First-principles data

formula  symmetry  system  method  result  observed
tetragonal zircon BiVO4  I41/amd  -  DFT-PBEsol  lowest optical-branch frequency at the BZ center (negative for an imaginary mode) 70.17 cm⁻¹; average ε$_{∞}$ 5.794; zero-frequency electronic refractive index (directional average) 2.407; birefringence n$_{∥}$ − n$_{⊥}$ relative to the optic axis 0.364  BiVO4 (phase not stated): refractive index 2.45 (single crystal, at 670 nm, mean refractive index)
cesium gold iodide Cs$_{2}$AuI  Fm-3m  -  SevenNet-l3i5 (machine-learned potential)  lowest optical-branch frequency at the BZ center (negative for an imaginary mode) 30.66 cm⁻¹  -
palladium aluminum antimonide PdAlSb  F-43m  -  SevenNet-l3i5 (machine-learned potential)  lowest optical-branch frequency at the BZ center (negative for an imaginary mode) 145.7 cm⁻¹  -
Sc2AlF9  P-3m1  -2.4% biaxial strain in the (0001) plane  DFT-PBEsol  lowest optical-branch frequency at the BZ center (negative for an imaginary mode) -34.60 cm⁻¹; average ε$_{∞}$ 2.164; zero-frequency electronic refractive index (directional average) 1.471; birefringence n$_{∥}$ − n$_{⊥}$ relative to the optic axis 0.022  -
B20 PtAl  P213  +1.6% biaxial strain in the (111) plane, other dimensions held  CHGNet 0.3.0 (machine-learned potential)  lowest optical-branch frequency at the BZ center (negative for an imaginary mode) 43.20 cm⁻¹  -
strontium calcium gold phosphide SrCaAuP  F-43m  -  DFT-HSE06  lowest optical-branch frequency at the BZ center (negative for an imaginary mode) 79.21 cm⁻¹  -
RbLaSSe  R3m  -  PET-OMat-S (machine-learned potential)  lowest optical-branch frequency at the BZ center (negative for an imaginary mode) 63.83 cm⁻¹; average κ$_{L}$ at 300 K 2.236 W m-1 K-1; lattice contribution to the thermal conductivity normal to the c axis at 300 K 2.722 W m-1 K-1; c-axis lattice thermal conductivity at 300 K 1.265 W m-1 K-1; isotropic average of the lattice thermal conductivity tensor at 300 K in the absence of isotopic disorder 2.256 W m-1 K-1  -
Sr2LuWO6  C2/m  +4.5% shear strain between [100] and [010]  DFT-r2SCAN  lowest optical-branch frequency at the BZ center (negative for an imaginary mode) 47.94 cm⁻¹  -